Compound, Case, Theory, Remark, s-orbital spin population in the atom's PAW sphere [electrons], p-electron spin moment of the atom within its PAW sphere [electrons]
underdense amorphous InGaZnO4 of density 4.75 g/cm³, "O atom (neighbours Ga at 1.86 Å (which has 4 O), In at 2.10 Å (3 O), In at 2.19 Å (6 O); 2.96 Å from the defect) at an O vacancy holding one H (charge 0; as H on metal; the missing O was bonded to 2 In and 1 Zn; nearest metals Zn at 1.7 Å, In at 2.3 Å, In at 2.4 Å, Ga at 3.2 Å and Ga at 3.7 Å)", HSE06 on r2SCAN geometries, a learned potential made the glass; this form is never the stable one in HSE06, 0.009, 0.047